SrV₃O₇(100) surface in Pnma, terminated by 2 O over O by r²SCAN+U → energy of occupied surface states above the valence band maximum 0.34 eV, mean of the two principal surface stresses (tension positive) 0.1 N/m
La₄Al₂O₉(201̄) surface in P2₁/c, terminated by AlO₂ over La₄O₅ by r2SCAN → energy of occupied surface states above the valence band maximum 0.44 eV, empty surface state depth below EC 0.65 eV, mean of the two principal surface stresses (tension positive) 0.1 N/m
NaCu(SO₄)F(110) surface in C2/c, terminated by O over Na by r2SCAN → energy of occupied surface states above the valence band maximum 0.35 eV, mean of the two principal surface stresses (tension positive) 0.7 N/m
SrPdTeO₆(0001) surface in P312, terminated by a half layer of Sr over 3 O by r2SCAN → energy of occupied surface states above the valence band maximum 0.14 eV, mean of the two principal surface stresses (tension positive) -0.9 N/m
stibnite Sb2S3 in Pnma, (101) surface, ending in S over S by r²SCAN+rVV10 → energy of occupied surface states above the valence band maximum 0.14 eV, mean of the two principal surface stresses (tension positive) 0.2 N/m
rocksalt CsF(210) surface in Fm3̄m, terminated by CsF over CsF by r2SCAN → energy of occupied surface states above the valence band maximum 0.15 eV, mean of the two principal surface stresses (tension positive) 0.2 N/m
jadeite (NaAlSi₂O₆), (110) facet, terminated by O over AlO by r2SCAN → energy of occupied surface states above the valence band maximum 0.11 eV, empty surface state depth below EC 0.70 eV, mean of the two principal surface stresses (tension positive) 1.9 N/m
Ta₂O₅(100) surface in C2/m, terminated by O over TaO by r2SCAN → energy of occupied surface states above the valence band maximum 1.32 eV, mean of the two principal surface stresses (tension positive) 4.5 N/m
Hf₂(AsO₄)₂(SO₄) in Cc, (010) facet, terminated by a half layer of Hf over O, 3 O, 2 O, 2 O, AsS, 3 O and O by r2SCAN → energy of occupied surface states above the valence band maximum 1.09 eV, empty surface state depth below EC 1.14 eV, mean of the two principal surface stresses (tension positive) 0.2 N/m
Ba₈Bi₄OF₂(101) surface in I4/mmm, terminated by a half layer of BaO over Ba by r²SCAN+rVV10 → energy of occupied surface states above the valence band maximum 0.14 eV, mean of the two principal surface stresses (tension positive) 0.3 N/m
Na3Ca2BiO6 in Fddd, (001) surface, ending in Na over CaO2 by r2SCAN → energy of occupied surface states above the valence band maximum 0.27 eV, mean of the two principal surface stresses (tension positive) 0.3 N/m
VMoO₅(101) surface in P4/n, terminated by a half layer of O over O, a half layer of O and Mo by r²SCAN+rVV10 → energy of occupied surface states above the valence band maximum 0.25 eV, mean of the two principal surface stresses (tension positive) 0.7 N/m
K2MnF4 in I4/mmm, (110) surface, ending in half a plane of F over K2MnF2 by r²SCAN+U → energy of occupied surface states above the valence band maximum 0.12 eV, empty surface state depth below EC 0.16 eV, mean of the two principal surface stresses (tension positive) 0.2 N/m
Ba2NiTeO6 in R-3m, (11-20) surface, ending in 2 O over Ba2NiTeO2 by r²SCAN+U → energy of occupied surface states above the valence band maximum 0.41 eV, empty surface state depth below EC 0.13 eV, mean of the two principal surface stresses (tension positive) -0.1 N/m
CoPSe(010) surface in Pbca, terminated by Se over CoP by r2SCAN → energy of occupied surface states above the valence band maximum 0.22 eV, empty surface state depth below EC 0.26 eV, mean of the two principal surface stresses (tension positive) 0.4 N/m
CdSiN2 in I-42d, (102) surface, ending in N over Cd2Si2N2 by r2SCAN → energy of occupied surface states above the valence band maximum 0.66 eV, empty surface state depth below EC 0.15 eV, mean of the two principal surface stresses (tension positive) -0.5 N/m